Task: estimate the r²SCAN+rVV10 result for the reaction Fe(OCH3)* + CH3OH(g) → Fe(OCH3)2* + H* (on O) at a top Fe atom (originally bonded to 5 O) on bare (01-12) surface of α-Fe2O3 (1.35 nm² cell) (remark: not checked against measurements).
Answer: ligand uptake energy (negative = exothermic) -0.56 eV

Task: estimate the rev-vdW-DF2//r²SCAN+rVV10 result for the reaction Ga(Me2amd)2* + F* + H(Me2amd)(g) → Ga(Me2amd)3* + HF(g) (Me2amd = N,N'-dimethylacetamidinate) at a top Ga atom (originally bonded to 6 F) on GaF3(01-12) (6-fold coordinated site) (2.01 nm² cell) (remark: not checked against measurements; a state may be metastable).
Answer: ligand uptake energy (negative = exothermic) 1.00 eV

Q: What does HSE06-D3(BJ)//r²SCAN+rVV10 give for the reaction Zr(C2H5)2* + F* + Zn(C2H5)2(g) → Zr(C2H5)3* + ZnF(C2H5)(g) at a top Zr atom (originally bonded to 6 F) on β-ZrF4(-111) (1.80 nm² cell) (remark: not checked against measurements)?
A: The ligand uptake energy (negative = exothermic) is 1.83 eV.

Task: estimate the rev-vdW-DF2//r²SCAN+rVV10 result for the reaction Sn* + F* + HBr(g) → SnBr* + HF(g) at a top Sn atom (originally bonded to 6 F) on SnF4 (001) (1.65 nm² cell) (remark: not checked against measurements).
Answer: ligand uptake energy (negative = exothermic) -0.53 eV

Task: estimate the ωB97M-V//r²SCAN+rVV10 result for the reaction YI* + F* + HI(g) → YI2* + HF(g) at a top Y atom (originally bonded to 3 O and 3 F) on fluorinated bixbyite Y2O3(111), with 3.1 F per nm² (1.94 nm² cell) (remark: not checked against measurements; a state may be metastable).
Answer: ligand uptake energy (negative = exothermic) 0.23 eV

Task: estimate the r²SCAN+rVV10 result for the reaction Al* + F* + HCl(g) → AlCl* + HF(g) at a top Al atom (originally bonded to 3 F and 3 O) on surface-fluorinated α-Al2O3(0001), 10.2 F nm⁻² (in a rebuilt form of the surface, 1.37 nm² cell) (remark: not checked against measurements; the surface has many rebuilt forms, and lower ones may exist).
Answer: ligand uptake energy (negative = exothermic) 0.02 eV

Task: estimate the HSE06-D3(BJ)//r²SCAN+rVV10 result for the reaction Hf(CF3COO)* + F* + CF3COOH(g) → Hf(CF3COO)2* + HF(g) at a top Hf atom (originally bonded to 6 F; already out on the surface, 6.3 Å from its lattice site) on fluorinated monoclinic HfO2(-111), with 18.3 F per nm² (in a rebuilt form of the surface, 1.31 nm² cell) (remark: not checked against measurements; the surface has many rebuilt forms, and lower ones may exist; the surface is metastable, as it has a lower form).
Answer: ligand uptake energy (negative = exothermic) -0.50 eV

Q: What does rev-vdW-DF2//r²SCAN+rVV10 give for the reaction Si* + F* + Htfac(g) → Si(tfac)* + HF(g) (tfac = trifluoroacetylacetonate) at a top Si atom (originally bonded to 3 N and 1 F) on β-Si3N4(0001) facet functionalized with F at 6.0/nm² and NH at 6.0/nm² (1.50 nm² cell) (remark: not checked against measurements)?
A: The ligand uptake energy (negative = exothermic) is 0.60 eV.

Q: What does HSE06-D3(BJ)//r²SCAN+rVV10 give for the reaction Hf(HCOO)2* + F* + HCOOH(g) → Hf(HCOO)3* + HF(g) at a top Hf atom (originally bonded to 6 F) on amorphous form of HfOF2 (1.39 nm² cell) (remark: not checked against measurements; a state may be metastable; one site of one small amorphous model)?
A: The ligand uptake energy (negative = exothermic) is -0.07 eV.

Q: What does r²SCAN+rVV10 give for the reaction Zr* + F* + SiH4(g) → ZrH* + SiH3F(g) at a top Zr atom (originally bonded to 6 F) on β-ZrF4(-111) (1.80 nm² cell) (remark: not checked against measurements)?
A: The ligand uptake energy (negative = exothermic) is 1.23 eV.

Task: estimate the HSE06-D3(BJ)//r²SCAN+rVV10 result for the reaction La(PF3)* + PF3(g) → La(PF3)2* at a top La atom (originally bonded to 8 Cl) on LaCl3 (10-10) (1.96 nm² cell) (remark: not checked against measurements; a state may be metastable).
Answer: ligand uptake energy (negative = exothermic) 0.65 eV

Q: What does ωB97M-V//r²SCAN+rVV10 give for the reaction Mg* + F* + H(Me2amd)(g) → Mg(Me2amd)* + HF(g) (Me2amd = N,N'-dimethylacetamidinate) at a top Mg atom (originally bonded to 5 F) on MgF2 (110) (1.58 nm² cell) (remark: not checked against measurements)?
A: The ligand uptake energy (negative = exothermic) is 0.34 eV.

Q: What does r²SCAN+rVV10 give for the reaction Sr* + F* + HBr(g) → SrBr* + HF(g) at a top Sr atom (originally bonded to 7 F) on SrF2 (111) (1.29 nm² cell) (remark: not checked against measurements)?
A: The ligand uptake energy (negative = exothermic) is -0.31 eV.

Q: What does RPBE//r²SCAN+rVV10 give for the reaction Ni(PF3)3* + PF3(g) → Ni(PF3)4* at the added Ni atom (originally bonded to 3 Ni) on Ni(111) with an adatom (1.30 nm² cell) (remark: not checked against measurements; a state may be metastable)?
A: The ligand uptake energy (negative = exothermic) is 0.01 eV.

Q: What does RPBE//r²SCAN+rVV10 give for the reaction In* + F* + iPrOH(g) → In(OiPr)* + HF(g) at a top In atom (originally bonded to 6 F) on InF3(01-12) (1.17 nm² cell) (remark: not checked against measurements)?
A: The ligand uptake energy (negative = exothermic) is 0.38 eV.

Q: What does RPBE//r²SCAN+rVV10 give for the reaction In(OCH3)* + F* + CH3OH(g) → In(OCH3)2* + HF(g) at a top In atom (originally bonded to 3 O and 3 F) on F-covered bixbyite In2O3(111) with 3.4 F atoms per nm² (1.78 nm² cell) (remark: not checked against measurements)?
A: The ligand uptake energy (negative = exothermic) is 0.40 eV.

Q: What does HSE06-D3(BJ)//r²SCAN+rVV10 give for the reaction Hf* + DME(g) → Hf(DME)* (DME = 1,2-dimethoxyethane) at a top Hf atom (originally bonded to 6 F) on HfF4 (100) (1.52 nm² cell) (remark: not checked against measurements)?
A: The ligand uptake energy (negative = exothermic) is -1.63 eV.

Task: estimate the RPBE//r²SCAN+rVV10 result for the reaction Pb(NMe2)* + F* + Ga(NMe2)3(g) → Pb(NMe2)2* + GaF(NMe2)2(g) at a top Pb atom (originally bonded to 7 F) on β-PbF2(111) (1.35 nm² cell) (remark: not checked against measurements; may include a rearrangement of the surface).
Answer: ligand uptake energy (negative = exothermic) 1.16 eV

Task: estimate the ωB97M-V//r²SCAN+rVV10 result for the reaction Ti(SCH3)2* + CH3SH(g) → Ti(SCH3)3* + H* (on O) at a top Ti atom (originally bonded to 5 O) on bare rutile TiO2(110) (1.15 nm² cell) (remark: not checked against measurements; a state may be metastable; sensitive to the slab's thickness).
Answer: ligand uptake energy (negative = exothermic) -0.38 eV

Q: What does HSE06-D3(BJ)//r²SCAN+rVV10 give for the reaction Cu* + Cl* + CH3SH(g) → Cu(SCH3)* + HCl(g) at a top Cu atom (originally bonded to 3 Cl) on CuCl(110) (1.60 nm² cell) (remark: not checked against measurements; the whole slab distorted, so it may not be the real surface)?
A: The ligand uptake energy (negative = exothermic) is -0.42 eV.

Q: What does rev-vdW-DF2//r²SCAN+rVV10 give for the reaction Al(CO)* + CO(g) → Al(CO)2* at a top Al atom (originally bonded to 6 F) on α-AlF3(01-12) at its sixfold site (1.92 nm² cell) (remark: not checked against measurements; a state may be metastable)?
A: The ligand uptake energy (negative = exothermic) is 1.76 eV.

Q: What does r²SCAN+rVV10 give for the reaction Ga* + Cl* + CH3COOH(g) → Ga(CH3COO)* + HCl(g) at a top Ga atom (originally bonded to 3 N and 2 Cl) on GaN(0001) with three Cl for every four top Ga atoms (1.05 nm² cell) (remark: not checked against measurements; the polar slab has an unscreened field)?
A: The ligand uptake energy (negative = exothermic) is -0.87 eV.

Task: estimate the ωB97M-V//r²SCAN+rVV10 result for the reaction Hf(OH)2* + Cl* + H2O(g) → Hf(OH)3* + HCl(g) at a top Hf atom (originally bonded to 4 O and 3 Cl) on chlorinated m-HfO2(-111) with 9.2 Cl/nm² (1.31 nm² cell) (remark: not checked against measurements; a state may be metastable; includes the strain of a crowded layer; may include a rearrangement of the surface).
Answer: ligand uptake energy (negative = exothermic) -0.10 eV

Task: estimate the ωB97M-V//r²SCAN+rVV10 result for the reaction Cr(HCOO)* + HCOOH(g) → Cr(HCOO)2* + H* (on O) at a top Cr atom (originally bonded to 5 O) on clean Cr2O3(01-12) (1.32 nm² cell) (remark: not checked against measurements; a state may be metastable).
Answer: ligand uptake energy (negative = exothermic) -1.80 eV